bare Mo(110), reaction SiH3(NiPr2) → SiH2(NiPr2)* + H* (SiH3(NiPr2) = (diisopropylamino)silane) at a full inhibitor layer of butanethiol (bound by BuSH → C4H9S* + ½ H2; 5.9 per nm²), 1.54 nm² cell, gas at 10 Pa | transition-state theory on optB88-vdW//r2SCAN+rVV10 (remark: not checked against measurements; from a constrained structure, not a true saddle; the final products' energy is unknown; the inhibitors move aside, over an unknown barrier; the top may be a constrained point on the way into the layer; with estimated vibrations) | log10 of the net rate per site in s⁻¹ at 150 °C, ignoring competing reactions -39.6 | log10 of the net rate per site in s⁻¹ at 250 °C, ignoring competing reactions -32.4 | log10 of the net rate per site in s⁻¹ at 350 °C, ignoring competing reactions -27.4